DFT results

YGa3Al2 (P-3m1), (10-10) surface, 11.7 Å film by LDA → density of states within about 0.2 eV of the Fermi level 0.402 states/eV per atom
AuCu3-type Sn3Y, (111) face, thickness t = 10.7 Å by r²SCAN (remark: doubtful) → density of states within about 0.2 eV of the Fermi level 0.631 states/eV per atom
CuFeHf2 (P4/mmm), (110) face, thickness t = 8.8 Å by HSE12 → density of states within about 0.2 eV of the Fermi level 0.379 states/eV per atom, spin polarisation near the Fermi level 3.05 %, largest spin moment on one atom 2.546 μB
NiB (nickel monoboride) (Pnma) by r²SCAN → density of states within about 0.2 eV of the Fermi level 0.370 states/eV per atom
W2V (I4/mmm), (001) face, thickness t = 9.2 Å by r²SCAN+rVV10+SOC → density of states within about 0.2 eV of the Fermi level 1.188 states/eV per atom
VIr3In2 (P4/mmm), (110) surface, 8.2 Å film by LDA → density of states within about 0.2 eV of the Fermi level 0.747 states/eV per atom
CaZrP (P4/nmm), (001) surface, 7.7 Å film by rVV10 → density of states within about 0.2 eV of the Fermi level 0.400 states/eV per atom
Al5Ga (P-6m2), (11-20) face, thickness t = 4.3 Å by GGA-PBEsol (remark: doubtful) → density of states within about 0.2 eV of the Fermi level 0.446 states/eV per atom
AuRhNb (I4mm), (110) face, thickness t = 7.1 Å by MGGAC → density of states within about 0.2 eV of the Fermi level 0.722 states/eV per atom
Hf2S (dihafnium sulfide) (P6_3/mmc) by vdW-DF-cx → density of states within about 0.2 eV of the Fermi level 0.412 states/eV per atom
Zn2Rh2Sr (I4/mmm), (100) face, thickness t = 10.6 Å by HSE → density of states within about 0.2 eV of the Fermi level 0.350 states/eV per atom
Cd2EuSb2 (P-3m1) by PBEsol+SOC → density of states within about 0.2 eV of the Fermi level 0.746 states/eV per atom, largest spin moment on one atom 6.571 μB, largest orbital moment on one atom, in size 0.219 μB